When TlLaSe2 in P63/mmc is calculated with DFT-HSE06, the computed smallest valence-to-conduction band separation at the same k-point is 2.80 eV, the computed Eg (with SOC) is 2.16 eV and the computed SOC-corrected minimum direct gap is 2.77 eV. We ran DFT-HSE06 on Eu2IBr3 in P63mc and found that its computed smallest valence-to-conduction band separation at the same k-point is 3.25 eV and its computed Eg (with SOC) is 2.89 eV. When Ba2ScWO6 in C2/m is calculated with DFT-HSE06, the computed smallest valence-to-conduction band separation at the same k-point is 1.11 eV. When InGa3As4 in P-43m is calculated with DFT-HSE06, the computed smallest valence-to-conduction band separation at the same k-point is 1.00 eV, the computed Eg (with SOC) is 0.88 eV and the computed SOC-corrected minimum direct gap is 0.88 eV. Measurements on In0.25Ga0.75As (alloy, F-43m) find a band gap of 1.18 eV (film, strained on GaAs, optical measurement). We ran DFT-HSE06 on C12H8Cu2N4S3 in P2/c and found that its computed smallest valence-to-conduction band separation at the same k-point is 2.47 eV and its computed Eg (with SOC) is 2.47 eV. When CoCr(BO3)2 in R-3 is calculated with GW (G0W0@r2SCAN), the computed smallest valence-to-conduction band separation at the same k-point is 2.83 eV, the computed Eg (with SOC) is 2.82 eV, the quasi-particle pole strength at the valence band top is 0.70 and the Z_CBM is 0.68. When KSeH in P21/m is calculated with DFT-HSE06, the computed smallest valence-to-conduction band separation at the same k-point is 3.80 eV, the computed Eg (with SOC) is 3.68 eV and the computed SOC-corrected minimum direct gap is 3.68 eV. We ran DFT-HSE06 on Cs(NH3)NH2 in Pnma and found that its computed smallest valence-to-conduction band separation at the same k-point is 3.95 eV and its computed Eg (with SOC) is 3.93 eV. We ran DFT-HSE06 on Cs2K2CdAs2 in R-3m and found that its computed smallest valence-to-conduction band separation at the same k-point is 1.40 eV and its computed Eg (with SOC) is 1.20 eV. When Li2U3O7(PO4)2 in I41/amd is calculated with DFT-HSE06, the computed smallest valence-to-conduction band separation at the same k-point is 4.54 eV, the computed Eg (with SOC) is 4.10 eV and the computed SOC-corrected minimum direct gap is 4.15 eV. When BaSr2AsN in P4/mmm is calculated with DFT-HSE06, the computed smallest valence-to-conduction band separation at the same k-point is 0.50 eV, the computed Eg (with SOC) is 0.50 eV and the computed SOC-corrected minimum direct gap is 0.50 eV. When Cs2PdCrS4 in Fddd is calculated with DFT-HSE06, the computed smallest valence-to-conduction band separation at the same k-point is 1.16 eV and the computed Eg (with SOC) is 1.09 eV.